According to DFT-HSE06, the (001) surface of Sr2SiF8 (C2/m) (13.1 Å film) has a surface energy of 0.5 J/m2.
At the r²SCAN+SOC level, a Vac_Mg^0 center in hexagonal Mg3RuRh2Sn3 (#189) (27-atom cell, chemical potentials of the pure elements) (remark: doubtful: it includes the strain energy of another functional's geometry) shows a formation energy of 1.9 eV.
At the DFT (LDA) level, a Ni_Cu center in tetragonal CuGa5 (#140) (1/4 substitution) shows a density of states within about 0.4 eV of the Fermi level of 0.277 states/eV per atom.
According to DFT-r2SCAN, rhombohedral Sr2IrZn (#160) has a lattice constant a of 4.344 Å and a lattice constant c of 24.04 Å.
According to DFT-HSE06, monoclinic PbO2 (#12) (remark: doubtful: it includes the strain energy of another functional's geometry) has a formation energy of -0.7 eV/atom. Experimentally, PbO2 (plattnerite, P42/mnm) has a formation enthalpy of -277.4 kJ/mol (298.15 K).
At the DFT-PBEsol level, the (10-10) trigonal Hf2Ni4ZnGa surface (#164) (slab thickness = 10.5 Å) shows a density of states within about 0.2 eV of the Fermi level of 0.577 states/eV per atom.
According to PET-OMat-S (machine-learned potential), hexagonal Au2Cu3In (#189) has a shear modulus (Hill average) of 27.35 GPa, a Young's modulus (Hill average) of 76.33 GPa, an elastic constant C11 of 151.0 GPa, an elastic constant C12 of 120.7 GPa, an elastic constant C13 of 89.38 GPa and an elastic constant C33 of 195.6 GPa.
According to DFT-PBEsol, a Zn_i^0 center in orthorhombic Ba3Zn4Si4 (#71) (33-atom cell, chemical potentials of the pure elements) has a formation energy of 1.1 eV.
At the DFT-HSE06 level, a Vac_La^0 center (next to 1 Ag and 1 O) in tetragonal La4Ag2O (#139) (35 atoms per supercell) shows a density of states within about 0.4 eV of the Fermi level of 0.703 states/eV per atom.
At the HISS level, the (100) monoclinic VMo4 surface (#12) (slab thickness = 6.3 Å) shows a computed band gap of 0.0 eV.
According to BLYP, a La_Ba center in rhombohedral BaSi2 (#166) (1/8 substitution) (remark: doubtful) has a density of states within about 0.4 eV of the Fermi level of 0.293 states/eV per atom.
At the DFT-r2SCAN level, a Mn_Mo center (14-fold site) in orthorhombic Nb4Mo3Rh (#47) (1/12 substitution) shows a density of states within about 0.4 eV of the Fermi level of 0.625 states/eV per atom.